DFT results

Sn-substituted Pca2₁ HfO₂, 6.25% of cation sites, fully relaxed Hf₃₀Sn₂O₆₄ supercell, one special quasi-random structure by r²SCAN+rVV10 (remark: not checked against measurements) => mean optical permittivity 4.73
calcium-doped tetragonal ZrO₂ (space group P42/nmc) with Ca on 3.12% of its cation sites and compensating vacancies on 1.56% of its O sites, Zr₃₁CaO₆₃ SQS supercell, one configuration, matched to the polar phase's (111) plane at -2% biaxial strain, own lowest-energy orientation by r2SCAN (remark: not checked against measurements; the tetragonal cell is distorted, and is tetragonal only on average) => mean optical permittivity 4.78
tetragonal (P42/nmc) ZrO2 with uncompensated vacancies on 1.56% of the O sites, clamped to the polar phase's (111) plane at -2% biaxial strain, in its own lowest orientation, Zr32O63 cell by PBEsol (remark: not checked against measurements) => mean optical permittivity 5.81
tetragonal (P42/nmc) Hf0.5Zr0.5O2 with Pb on 6.25% of the cation sites and compensating vacancies on 3.12% of the O sites, stress-free, one quasi-random Hf15Zr15Pb2O62 cell by HSE06 (remark: not checked against measurements; the tetragonal cell is distorted, and is tetragonal only on average) => mean optical permittivity 4.62
P42/nmc ZrO₂ containing 3.12 cation% La, 3.12 cation% Ga and compensating vacancies on 1.56% of O sites, fully relaxed Zr₃₀LaGaO₆₃ supercell, one special quasi-random structure by PBEsol (remark: not checked against measurements) => mean optical permittivity 5.51
P21/c HfO₂ with 6.25% of the cations replaced by Ba and 6.25% by Mo, fully relaxed Hf₂₈Ba₂Mo₂O₆₄ supercell, one special quasi-random structure by r2SCAN (remark: not checked against measurements) => mean optical permittivity 4.68
monoclinic (P21/c) Hf0.5Zr0.5O2 with La on 18.8% of the cation sites and compensating vacancies on 4.69% of the O sites, stress-free, one quasi-random Hf13Zr13La6O61 cell by LDA (remark: not checked against measurements; the monoclinic phase is strongly distorted) => mean optical permittivity 5.00
P42/nmc tetragonal ZrO₂ containing 6.25% lanthanum and 6.25% niobium on the metal sites, fully relaxed Zr₂₈La₂Nb₂O₆₄ supercell, one special quasi-random structure by HSE06 (remark: not checked against measurements) => mean optical permittivity 4.74
P42/nmc tetragonal ZrO₂ containing 3.12% yttrium and 3.12% niobium on the metal sites, fully relaxed Zr₃₀YNbO₆₄ supercell, one special quasi-random structure by r2SCAN (remark: not checked against measurements) => mean optical permittivity 5.08
P21/c HfO₂ with 3.12% of the cations replaced by Gd and 3.12% by Ta, fully relaxed Hf₃₀GdTaO₆₄ supercell, one special quasi-random structure by LDA (remark: not checked against measurements) => mean optical permittivity 5.01
tetragonal P42/nmc HfO₂ with Ce substituting 37.5% of the cations, fully relaxed Hf₂₀Ce₁₂O₆₄ supercell, one special quasi-random structure by r²SCAN+rVV10 (remark: not checked against measurements; the tetragonal cell is distorted, and is tetragonal only on average) => mean optical permittivity 5.60
HfO₂:Dy (Pca2₁, 18.8% cation-site substitution, 4.69% of O sites vacant for charge balance), fully relaxed Hf₂₆Dy₆O₆₁ supercell, one special quasi-random structure by r2SCAN (remark: not checked against measurements; the polar phase is strongly distorted) => mean optical permittivity 4.55